{"formula": "monoclinic HfO2", "sg": "P21/c", "case": "In on Hf's site next to Si on Hf's site, charge 0, spin 1/2, about C1 symmetry, nucleus: Hf with 7 O at 2.03 to 2.25 Å, 2.22 Å from the atom with the most spin", "xc": "HSE06", "remark": "a lower, rearranged state exists", "integrated spin magnetization in the atom's Voronoi volume [electrons]": -0.015, "s-orbital spin population in the atom's PAW sphere [electrons]": -0.001, "PAW-sphere p spin population of the atom [electrons]": -0.001, "d contribution to the site's PAW-sphere spin magnetisation [electrons]": -0.014}
{"formula": "4H-carborundum", "case": "O–Al complex (O_C–Al_Si), 4H polytype, charge 0, spin 1/2, on the hexagonal site of C and the quasi-cubic site of Si, about C1 symmetry, nucleus: Si with 3 C at 1.85 to 1.86 Å, with the most spin", "xc": "PBEsol on HSE06 geometries", "integrated spin magnetization in the atom's Voronoi volume [electrons]": 0.370}
{"formula": "c-elemental silicon", "case": "Zn–Pt complex (Zn_Si–Pt_Si), charge -1, spin 1/2, about Cs symmetry, nucleus: Si with 1 Pt at 2.32 Å and 3 Si at 2.35 to 2.39 Å, 2.32 Å from the atom with the most spin, mean of 2 alike", "xc": "HSE06", "remark": "sensitive to the k-mesh", "integrated spin magnetization in the atom's Voronoi volume [electrons]": 0.060, "s-orbital spin population in the atom's PAW sphere [electrons]": 0.003, "PAW-sphere p spin population of the atom [electrons]": 0.014, "d contribution to the site's PAW-sphere spin magnetisation [electrons]": 0.004}